Q: What does r²SCAN+rVV10 give for a gain peak (mostly the C-H stretch of CH bonded to two C and Hf) in the infrared difference spectrum (after less before, reacting groups only, field normal to the surface, 20 cm-1 line width) of the step O-H* + HfCp2Me2 → O-Hf(C5H5)2Me* + CH4 on α-cristobalite SiO2(101) surface with 4.9 single silanol groups per nm² (1.6 nm² supercell) (remark: such values missed their lab check in r2SCAN+rVV10; the product may have lower forms)?
A: The ν̃_harm is 3237 1/cm.

Task: estimate the r²SCAN with semicore states result for an O atom (bonded to 3 Ga at 1.83 to 1.92 Å) (the highest in coupling of 3 such) in amorphous Ga-Zn oxide (Ga:Zn = 5:1) (defect-free, quenched sample 6) (remark: such values missed their lab check; a learned potential made the glass).
Answer: ¹⁷O quadrupolar coupling constant C_Q 6.11 MHz

Task: estimate the ωB97X-D3(BJ) result for gaseous V(N(CH3)2)3(NH2NH).
Answer: μ 2.18 D

Q: What does r²SCAN give for an H interstitial near where HfO2 meets the (0001) face of GaN (in GaN, 0.1 Å from interface 2 on its N face (000-1) facing HfO2, relaxed with 1 N bond(s) at charge +1 and 2 Hf bond(s) at charge -1) (remark: one site in one model; shallow levels aren't counted)?
A: The most stable defect charge state with the Fermi energy at the valence-band maximum of GaN is 1 e and the lowest-energy charge state with the Fermi level at the GaN CBM is -1 e.

Q: What does ωB97M-V/SMD//B3LYP-D4 give for the second transition state in the aqueous cleavage of the Si-N bond of Si(NH2)2-NH in the ring Si(NH2)2NH(SiH2NH)3 (a cluster model of silicon nitride) by HF with H3O⁺ (3 further explicit waters, etchant at 1 mol/L, its parts already together, associative path; at this point: 2 H transfers)?
A: The Wiberg bond index of the Si–N bond to the leaving group is 0.80, the q_IAO(central Si) is 1.72 e and the IAO partial charge of the leaving nitrogen atom is -1.17 e.

Q: What does DD-PBE0 on HSE06 geometries give for Sr substituting for Hf (Sr_Hf) in o-HfO2 [Pca2_1] (charge -1, spin 1/2, about C1 symmetry, nucleus: Sr with 8 O at 2.32 to 3.04 Å, part of the defect, 2.33 Å from the atom with the most spin) (remark: this charge is never the stable one; the electron may be partly the host's own)?
A: The ⁸⁷Sr quadrupolar coupling constant CQ is -57.2 MHz and the atomic spin population (Voronoi partitioning) is 0.022 electrons.

Task: estimate the PBEsol on rescaled r²SCAN geometries result for a freestanding (11-20) thin film (t = 0.82 nm) of trigonal Al3Cu2 [P-3m1] (4-layer slab) (remark: this method missed its lab check on elements' work functions).
Answer: WF 4.56 eV

Task: estimate the r²SCAN on HSE06 geometries result for a Cl–F defect pair (Cl_O–F_O) in monoclinic ZrO2 [P2_1/c] (charge +1, spin 1/2, on the O site with 3 Zr at a mean 2.09 Å and the O site with 3 Zr at a mean 2.09 Å, about C1 symmetry, nucleus: Zr with 5 O at 2.11 to 2.21 Å, 1 F at 2.30 Å and 1 Cl at 2.45 Å, with the most spin) (remark: hardly checked against measurements for such a metal; the orbital term is left out, and may be large; the isotropic part lacks core polarization; in a test radical the isotropic part was over 25% off the all-electron value).
Answer: anisotropic component (A∥ − A_iso)/2 of the ⁹¹Zr hyperfine tensor 10.6 MHz

Q: What does HSE06 give for Te on Si's site next to interstitial O in diamond cubic Si [Fd-3m] (net spin 1 μB at charge +1 and 0 μB at charge 0) (remark: depends on the cell's size; such energies were too low in their lab check)?
A: The vertical optical emission energy, conduction band to defect, charge +1 before capture is 0.09 eV, the optical ionization energy (vertical) for electron detrapping from charge 0 is 0.11 eV, the vertical transition energy for radiative hole capture, initial charge state 0 is 1.03 eV and the vertical excitation energy from the VBM to the defect level, initial charge state +1 is 1.05 eV.

Task: estimate the PBEsol on HSE06 geometries result for a Ca–Si defect pair (Ca_Ga–Si_Ga) in beta-Ga2O3 (charge +1, spin 1/2, on the Ga site with 4 O at a mean 1.84 Å and the Ga site with 6 O at a mean 2.00 Å, about C1 symmetry, nucleus: Si with 4 O at 1.62 to 1.66 Å, part of the defect, 4.82 Å from the atom with the most spin) (remark: the isotropic part lacks core polarization).
Answer: ²⁹Si isotropic hyperfine coupling constant 0.01 MHz and ²⁹Si anisotropic hyperfine parameter b (with A∥ = a + 2b) -0.09 MHz

Task: estimate the harmonic transition-state theory on optB88-vdW//rev-vdW-DF2 result for the reaction Rh(acac)3* → Rh(CH3C(O)CHC(CH2)O)(acac)2* + H* on Rh(111) precovered with 11.4 Al per nm² (1.57 nm² cell, acac: acetylacetonate) (remark: the same calculation in rev-vdW-DF2 missed its lab check on clean surfaces' barriers; the surface itself rearranges; the layer has a lower arrangement that the search missed; the search may have missed a lower arrangement of the layer; may be too fast, as any rise to the separated fragments isn't counted).
Answer: log10(kf/s⁻¹) at 200 °C 5.3, log10(kf/s⁻¹) at 300 °C 6.5 and log10(kf/s⁻¹) at 400 °C 7.4

Task: estimate the RPBE result for Al(111) with Mn in a quarter of its top layer (remark: the added element's arrangement is assumed).
Answer: workfunction 4.0 eV

Task: estimate the r²SCAN result for interfacial P at coincident Rh(111)/Ti(0001) (energetically most stable site, one solute per 1.00 nm², matched 16:13 in surface cells, 13.9° rotated, Ti at 1.6% and 1.6% strain) (remark: an idealized interface, with no sites tried inside the Ti).
Answer: nearest Rh neighbour distance from the P solute 2.31 Å, nearest Ti neighbour distance from the P solute 2.38 Å and V_Voronoi of the P solute 12.1 Å^3

Q: What does RPBE//rev-vdW-DF2 give for WO(C2H5)F3* + H* → WOF3* + C2H6* on W(110)?
A: The reaction barrier referenced to the separately adsorbed reactants is 1.03 eV.

Q: What does r²SCAN+rVV10 give for a C atom (in CHO; bonded to H and O, and to O of the surface) of reacted HCOOH (split into OH (on Zn) and CHO (on O and Zn)) on hydroxylated w-ZnO(0001) with a bridging OH coverage of 5.6 nm⁻² (adsorbed at an areal density of 0.92/nm²) (remark: the slab has an unscreened polarization field; other products may be lower)?
A: The bond distance R(C–H) is 1.11 Å, the bond distance R(C–O) is 1.24 Å, the length of the C-O bond to the substrate is 1.27 Å and the Δz above the uppermost heavy atom of the adsorbate-free surface is 1.3 Å.

Task: estimate the PBEsol result for W at the Ir/TaN coincidence phase boundary, (111) plane of Ir against the Ta-terminated (0001) plane of WC-type TaN (areal solute density 1/1.02 nm⁻², commensurate 16:13 surface cells, θ = 13.9°, ε(TaN) = 2.7%, 2.7%) (remark: the same calculation in r2SCAN missed its lab check; an idealized interface, with no sites tried inside the TaN; the conductor would break within itself first).
Answer: change in ideal work of separation per segregant atom, Rice-Wang thermodynamic model, segregant on the Ir fracture surface (negative if embrittling) -0.34 eV

Q: What does r²SCAN give for an O atom (bonded to 1 In and 2 Zn; 2.89 Å from the defect) at interstitial H (charge -1; as H on metal; nearest metals In at 1.8 Å, In at 2.0 Å, Ga at 3.2 Å, Zn at 3.3 Å and Ga at 3.5 Å) in In-Ga-Zn oxide (amorphous, 3:1:1 metal atomic ratio) (remark: not checked against measurements; a learned potential made the glass; usually not the lowest form at this charge; without the cell's charged background, about 0.2 eV higher per unit of positive charge; with the core hole its sign may differ)?
A: The ΔEB(O 1s, initial state) with respect to the pristine-film O average is -0.38 eV and the ΔEB(O 1s, initial state) with respect to the same site in the defect-free cell is -0.21 eV.

Task: estimate the r²SCAN result for an O atom (bonded to 4 In; 3.50 Å from the defect) at an O vacancy holding two H (charge +2; as one H on metal and a hydroxyl; the missing O was bonded to 1 In and 2 Zn; nearest metals Zn at 1.9 Å, Zn at 2.0 Å, In at 2.1 Å, In at 3.3 Å and Ga at 3.4 Å) in In-Ga-Zn oxide (amorphous, 3:1:2 metal atomic ratio) (remark: not checked against measurements; a learned potential made the glass; without the cell's charged background, about 0.2 eV higher per unit of positive charge; with the core hole its sign may differ).
Answer: ΔEB(O 1s, initial state) with respect to the pristine-film O average -0.35 eV and ΔEB(O 1s, initial state) with respect to the same site in the defect-free cell -0.05 eV

Q: What does r²SCAN with half a core hole give for the mean spectrum of 56 random O atoms in a-InZnO (In:Zn = 1:1) (without defects, with a broadening of 1 eV, energy calibration based on the measured peak position of ZnO) (remark: such values missed their lab check; a learned potential made the glass)?
A: The O K-edge absorption onset at a cross section of 0.25 Mb is 531.38 eV, the center of gravity of the O K-edge absorption from 528 to 548 eV is 538.46 eV, the O K-edge XANES peak energy (peak 1 of 2) is 533.8 eV and the energy of the 2nd of 2 peaks in the O K-edge XANES is 537.8 eV.

Q: What does DD-PBE0 on HSE06 geometries give for a Sc–O defect pair (Sc_Si–O_i) in 4H-SiC (4H polytype, charge +1, spin 1, on the quasi-cubic site of Si, about C1 symmetry, nucleus: O with 1 C at 1.37 Å, 1 Si at 1.68 Å and 1 Sc at 2.03 Å, part of the defect, 1.37 Å from the atom with the most spin) (remark: the ground state is unsure)?
A: The a_iso(¹⁷O) is -5.25 MHz, the ¹⁷O anisotropic hfi parameter (A∥ − a)/2 is -5.82 MHz, the ¹⁷O CQ is 8.52 MHz and the atomic spin population (Voronoi partitioning) is 0.090 electrons.

Q: What does LDA give for cation-codoped polar orthorhombic ZrO2 containing Ba (3.12% of cation sites) and Mo (3.12% of cation sites) (fully relaxed, one Zr30BaMoO64 SQS, uniform switching through the tetragonal P4_2/nmc structure) (remark: the same calculation in r2SCAN+rVV10 missed its lab check; real films switch at far lower fields)?
A: The intrinsic coercive field for forward switching, from the steepest slope of the energy path is 8.4 MV/cm and the Ec,int from the path's maximum slope, backward direction is 8.9 MV/cm.

Q: What does PBE0-D3(BJ)//ωB97X-D3(BJ) give for the gas-phase protolysis SiH2Cl2 + CH3C(O)OH → SiH2ClOC(CH3)(O) + HCl?
A: The ΔH_rxn at 298 K is 7.8 kJ mol⁻¹.

Task: estimate the harmonic transition-state theory on RPBE//rev-vdW-DF2 result for the reaction Si2H6* → SiH3SiH2* + H* on Si-terminated NiSi2(111) precovered with 1.7 PF3 per nm² (1.15 nm² surface supercell) (remark: an adsorbed state may be short-lived).
Answer: log10 of the reverse rate constant in s⁻¹ at 300 °C, per site at unit coverages 0.4

Task: estimate the r²SCAN ΔSCF result for an added F atom (bonded to 5 Ti at 2.18 to 2.37 Å; 2.3 Å into the electrode from the electrode's outer plane) at interstitial F (2.3 Å into the electrode from the electrode's outer plane) in a stack of TiN(001)/m-HfO2(010)/TiN(001) stack (remark: atoms' shifts narrowly missed their lab check; one small model of the interface; the stack has a lower, rebuilt form; includes a wider rearrangement of the stack; atoms move off their sites).
Answer: F 1s core-electron binding energy (CEBE) from the Fermi level, with one-line calibration to experiment 686.58 eV

Task: estimate the LAK on r²SCAN geometries result for an O atom (of a hydroxyl; neighbours Zn at 2.02 Å (which has 4 O), Zn at 2.11 Å (5 O), Ga at 2.23 Å (4 O); H at 0.967 Å; 0.97 Å from the defect) at interstitial H (charge -1; as a hydroxyl; nearest metals Ga at 2.5 Å, Zn at 2.5 Å, Zn at 2.5 Å, Ga at 3.0 Å and Ga at 3.0 Å) in a-GaZnO (Ga:Zn = 2:1) (remark: such values missed their lab check; a learned potential made the glass; metals trap two of the electrons; includes a lasting rearrangement of the glass).
Answer: ¹⁷O quadrupolar coupling constant C_Q -7.32 MHz and quadrupolar asymmetry parameter ηQ 0.51

Q: What does r²SCAN give for an Y–H defect pair (Y_Zr–H_i) in ZrHfO4 [Pc] (defect with net charge -2 in the polar orthorhombic polymorph, (001) planes occupied alternately by hafnium and zirconium) (remark: such values missed their lab check)?
A: The O 1s BE(defective) − BE(pristine), initial state only, single atom, higher-valued of 2 kinds of site at 3.1 Å from the defect centre is -0.16 eV, the O 1s EB(defective) − EB(pristine) in the initial-state picture for an atom 3.2 Å from the defect centre is -0.53 eV, the O 1s EB(defective) − EB(pristine) in the initial-state picture for an atom 3.3 Å from the defect centre is -0.44 eV, the initial-state O 1s core-level binding energy shift relative to pristine bulk for an atom 3.4 Å from the defect center (3rd highest value among 3 inequivalent site types at that distance) is -0.55 eV, the initial-state O 1s core-level binding energy shift relative to the pristine crystal for an atom 3.4 Å from the defect center (2nd highest value among 3 inequivalent site types at that distance) is -0.38 eV and the oxygen 1s initial-state core-level shift (CLS) in binding energy with respect to the pristine crystal, for the one atom with the highest value among 3 inequivalent types 3.4 Å from the center of the defect is -0.10 eV.

Q: What does optB88-vdW//rev-vdW-DF2 give for CH2CNCCH2 on the Co/Si-terminated (110) surface of CoSi2 (remark: the same calculation in rev-vdW-DF2 missed its lab check)?
A: The E_form (ref. CH4(g), NH3(g), H2(g)) is 4.48 eV.

Task: estimate the r²SCAN result for an O atom (bonded to 2 In and 2 Zn; 3.35 Å from the defect) at an O vacancy with one H 3.7 Å away (charge -1; as H on metal; the missing O was bonded to 1 In and 2 Zn; the metals nearest to the vacant site are Zn at 1.7 Å, In at 1.8 Å, Zn at 1.8 Å, Zn at 3.0 Å and In at 3.4 Å) in a-InZnO (In:Zn = 2:1) (remark: such values missed their lab check; a learned potential made the glass; it may ionize in a larger cell; metals trap two of the electrons, and in HSE06 such forms are almost never as stable as charge +1; the sign means little, as η is near 1).
Answer: ¹⁷O quadrupolar coupling constant C_Q 2.33 MHz and quadrupolar asymmetry parameter ηQ 0.95

Task: estimate the rev-vdW-DF2//r²SCAN+rVV10 result for the removal of one surface atom as GaCl3(g) on partially Cl-exchanged GaN(10-10) (4.1 OH per nm² replaced by Cl), originally with one OH on each top Ga and one H on each top N (surface unit cell of 0.99 nm²) (remark: not checked against measurements; an upper bound).
Answer: energy required for removal at the least strongly held site found, any ligands being taken from the surface 5.80 eV

Q: What does r²SCAN give for Sb substituting for Y (Sb_Y) in bixbyite Y2O3 (6-fold O-coordinated Y site, mean distance 2.28 Å, total magnetic moment 1 μB for q = -1 and 0 μB for q = -2) (remark: one charge is never the lowest (negative U); such values missed their lab check)?
A: The lattice relaxation energy in charge state -1, starting from the relaxed structure of charge state -2 is 1.01 eV, the S (q = -1, from the q = -2 geometry) is 34, the effective phonon energy ħΩ in charge state -1, along the -1/-2 configuration coordinate is 24 meV, the lattice relaxation energy in charge state -2, starting from the relaxed structure of charge state -1 is 1.12 eV, the S (q = -2, from the q = -1 geometry) is 35 and the effective phonon energy ħΩ in charge state -2, along the -1/-2 configuration coordinate is 26 meV.

Task: estimate the r²SCAN result for an Al–S defect pair (Al_Ge–S_Ge) in α-Ge (ground-state structure at each charge state q).
Answer: ΔV_rel (q = +1, EF = EV) 2.6 Å^3, relaxation volume ΔV_rel of the +1 charge state, Fermi energy at the conduction band edge 10.0 Å^3, slope of defect formation energy vs. (001) biaxial tensile strain, charge state +1, Fermi level at VBM -15 meV/%, lowest slope of formation energy vs. tensile strain among defect orientations, uniaxial stress along [110], charge +1, Fermi level at the valence band maximum -14 meV/% and maximum strain derivative of the defect formation energy over orientations, uniaxial tension along [110], charge state +1, Fermi level at the VBM -1 meV/%

Q: What does PBEsol at r²SCAN's lattice give for a C–Ge defect pair (C_O–Ge_Al) in alpha-Al2O3 [R-3c] (charge 0, C1 symmetry, local vibrational mode: the only one) (remark: its lab check passed, but had no case like this)?
A: The ν_harm is 967 1/cm.